Calculated properties

compound  case  theory  remark  result
α-cristobalite SiO2(101) surface with 4.9 NH2 groups per nm²  etch step (*O)3Si(NH2) + HF(g) → (*O)2SiF(NH2) + *OH (HF breaking the Si-O back bond, with a neighbouring group of the surface as the proton's relay), 1.63 nm² slab model  transition-state theory on HSE06-D3(BJ)//r2SCAN+rVV10 with a ωB97M-V cluster correction  r2SCAN+rVV10 missed its lab check on barriers; the surface is metastable, as it has a lower form  log10 of the rate of passage through the TS in s⁻¹ per free site from the gas-phase reactant at 1 Torr and 250 °C -5.5; log10 of the rate of passage through the TS in s⁻¹ per free site from the gas-phase reactant at 1 Torr and 600 °C -2.4; log10(k/s⁻¹) for barrier crossing from the adsorbed state at 25 °C -12.1; log10(k/s⁻¹) for barrier crossing from the adsorbed state at 250 °C -1.5; log10(k/s⁻¹) for barrier crossing from the adsorbed state at 600 °C 4.1
amorphous HfO2 with 6.7 F per nm²  Cl atom (bonded to Ti, and to 2 Hf of the surface) of intact adsorbed TiCl4, coverage 0.84 per nm²  r2SCAN ΔSCF on r2SCAN+rVV10 geometries  its lab check passed, but had no case like this; one small patch, and a learned potential made the glass; the surface is metastable, as it has a lower form; a bond of the surface opens  Cl 2p3/2 BE (vs. E_vac of the adsorbate-free surface, one-point calibration to experiment) 204.66 eV